Calculated properties

With PBE, we obtain for orthorhombic ordered Cs0.75Rb0.25Cl [Cmmm] (ε_biax = +2% in the (001) plane, all other strains zero) a mean distance to the closest neighbouring atom of 3.612 Å, a shortest center-to-vertex distance in the Rb coordination polyhedron of 3.594 Å and a longest Rb bond length in the first coordination shell of 3.594 Å.

Calculations on monoclinic Ge1 N2 O1 Si1 [P2_1] (ε_biax = +2% in the (100) plane, all other strains zero) with PBE yield a mean distance to the closest neighbouring atom of 1.717 Å, a shortest center-to-vertex distance in the O coordination polyhedron of 1.646 Å and a longest O bond length in the first coordination shell of 1.787 Å.

With PBE, we obtain for rhombohedral Al4 Ni1 Pt3 [R3] ([11-20] axis strained by +3%, remaining dimensions unchanged) a mean distance to the closest neighbouring atom of 2.554 Å, a shortest center-to-vertex distance in the Pt coordination polyhedron of 2.536 Å and a longest Pt bond length in the first coordination shell of 3.144 Å.

With PBE, we obtain for monoclinic Ga1 O3 Sc1 [Cm] (at the lattice parameters of InGaO3) a mean distance to the closest neighbouring atom of 1.980 Å and an average distance from the Sc site to its first coordination shell of 2.105 Å.

Calculations on a 2D sheet of Mo1 Re1 S8 V2 (uniaxially strained in-plane by +4.5%, normal to a shortest lattice vector, remaining dimensions unchanged) with PBE yield a mean distance to the closest neighbouring atom of 2.375 Å, a thickness excluding van der Waals radii of 3.002 Å, a shortest center-to-vertex distance in the S coordination polyhedron of 2.353 Å and a longest S bond length in the first coordination shell of 2.433 Å.

With PBEsol, we obtain for TiTaMo2 [Imm2] (+3% biaxial strain in the (100) plane, other dimensions held) a mean distance to the closest neighbouring atom of 2.738 Å, a shortest center-to-vertex distance in the Mo coordination polyhedron of 2.693 Å and a longest Mo bond length in the first coordination shell of 2.833 Å.

Calculations on monoclinic Cr1 N3 Ti2 [C2/m] (applied [010]–[001] shear of +3%) with PBEsol yield a mean distance to the closest neighbouring atom of 2.043 Å, a shortest center-to-vertex distance in the Ti coordination polyhedron of 2.037 Å and a longest Ti bond length in the first coordination shell of 2.121 Å.

With PBE, we obtain for monoclinic Al2 Ga3 In1 P6 [Cm] (ε_biax = +2.4% in the (100) plane, all other strains zero) a mean distance to the closest neighbouring atom of 2.419 Å, a shortest center-to-vertex distance in the Al coordination polyhedron of 2.384 Å and a longest Al bond length in the first coordination shell of 2.456 Å.

With PBEsol, we obtain for tetragonal Hf2 Nb1 O8 Zr1 [P-4m2] (ε_biax = +1% in the (110) plane, all other strains zero) a mean distance to the closest neighbouring atom of 2.058 Å, a shortest center-to-vertex distance in the O coordination polyhedron of 2.041 Å and a longest O bond length in the first coordination shell of 2.628 Å.

Calculations on tetragonal F4 Ga1 K1 [I4/mcm] (at the lattice parameters of KAuF4) with PBE (remark: doubtful) yield a mean distance to the closest neighbouring atom of 2.007 Å and a mean Ga-site bond distance (CN = 4) of 1.838 Å.

With rev-vdW-DF2, we obtain for monoclinic Ba1 O4 Sn3 [Cm] (at the lattice parameters of PbSn3O4) a mean distance to the closest neighbouring atom of 2.186 Å and a mean Ba-site bond distance (CN = 4) of 2.545 Å.

With PBEsol, we obtain for rhombohedral Cu1 O2 Ti1 [R-3m] (ε_biax = +4.5% in the (0001) plane, all other strains zero) a mean distance to the closest neighbouring atom of 1.936 Å, a shortest center-to-vertex distance in the O coordination polyhedron of 1.892 Å and a longest O bond length in the first coordination shell of 2.067 Å.